Simulation summary

Ac2Ge2O7 (P21/c) by r2SCAN → volumetric mass density 6.57 g/cm^3, decomposition energy ΔEd (compound minus competing phases) 9 meV/atom, E_coh 5.96 eV atom⁻¹
TiCu3Al (Cmcm) by r2SCAN → Fermi velocity (RMS average) 4.23 10⁵ m/s, ħω_p,a 3.64 eV, b-axis plasma energy ħω_p 3.76 eV, c-axis plasma frequency 4.31 eV